Computed values

ZnO, Sr_Zn, charge state 0, 1×10²⁰ defects per cm³
functional: PBEsol (partly with r2SCAN force constants) + T-matrix and Boltzmann transport
remark: the same calculation in r2SCAN missed its lab check; the longest shear waves are probably too slow
avg. phonon-defect relaxation rate 1/τ_def (f = 0.5 THz): 0.11 ns⁻¹
avg. phonon-defect relaxation rate 1/τ_def (f = 1 THz): 2.2 ns⁻¹

rhombohedral ZnInGaO4 (R3m, rhombohedral), V_O, ordered structure, O site coordinated by 3 Ga and 1 Zn, neutral charge state, defect concentration 1×10²⁰ cm⁻³
functional: HSE06 (partly with r2SCAN force constants) + T-matrix and Boltzmann transport
remark: the same calculation in r2SCAN missed its lab check; the real, disordered material conducts heat much less well; a lower structure may have been missed; this charge state may not be the stable one
avg. phonon-defect relaxation rate 1/τ_def (f = 0.5 THz): 0.011 ns⁻¹
avg. phonon-defect relaxation rate 1/τ_def (f = 1 THz): 0.19 ns⁻¹
avg. phonon-defect relaxation rate 1/τ_def (f = 1.5 THz): 1.1 ns⁻¹
avg. phonon-defect relaxation rate 1/τ_def (f = 2 THz): 5.0 ns⁻¹

β-Ga2O3, Br_O, threefold-coordinated O site with two octahedral Ga neighbors, +1 charge state, free-carrier scattering neglected, defect concentration 1 × 10²⁰ cm⁻³
functional: PBEsol (partly with r2SCAN force constants) + T-matrix and Boltzmann transport
remark: the same calculation in r2SCAN missed its lab check on dopants that give free carriers; the defect's scattering is probably a little low; the longest shear waves are probably too slow
avg. phonon-defect relaxation rate 1/τ_def (f = 1 THz): 0.52 ns⁻¹